Formula, System, Functional, Remark, Energy of the substitutional Bi above the most stable state of Bi there [eV], Energy of the pair of substitutional Bi and a vacancy on Rh sites above the most stable state of Bi there [eV]
interfacial diffusion of Bi at the Rh(111)/α-Al2O3(0001) coincidence interface with Al termination, "3:1 heterointerface supercell, azimuthal angle 30°, misfit strain of -2.2% and -2.2% accommodated in Al2O3", r²SCAN, this method missed its lab check; an idealized interface; the cell's two interfaces act on each other across the thin layer, 0.00, 0.27